1. methylated amorphous SiO2 (a model of SiOCH), with 2.8 Si-CH3 and 1.4 OH per nm², reaction O-[C3H9Si]* + RuCp2 → O-Ru(C5H5)* + [C3H9Si]C5H5 (RuCp2 = bis(cyclopentadienyl)ruthenium) at a full inhibitor layer of (dimethylamino)trimethylsilane (bound by SiMe3(NMe2) + H* → SiC3H9* + C2H7N; 0.7 per nm²), 1.45 nm² cell, gas at 10 Pa: transition-state theory on rev-vdW-DF2//r2SCAN+rVV10 (remark: not checked against measurements; a higher saddle may lie on the way; from a constrained structure, not a true saddle; one patch of a glass that a learned potential made; the slab may have a lower form; with estimated vibrations) log₁₀ of the net reaction rate per surface site (s⁻¹) at 150 °C, side reactions ignored -35.7, log₁₀ of the net reaction rate per surface site (s⁻¹) at 250 °C, side reactions ignored -29.0, log₁₀ of the net reaction rate per surface site (s⁻¹) at 350 °C, side reactions ignored -24.4